Computed values

Crystal  Symmetry  Theory  ΔE$_{mix}$ vs. P4/nmm AcCuOS and P4/nmm AcCuOSe [meV per atom]
Ac4Cu4O4Se3S  I4mm  HSE06 hybrid DFT  0.443